DFT results

Compound	Symmetry	Method	Remark	E_mix (ref. H4NF and H4NCl, both P-43m) [meV/atom]
H8N2ClF	F-43m	rVV10	doubtful: the cell and its end members may not have kept one structure	42.57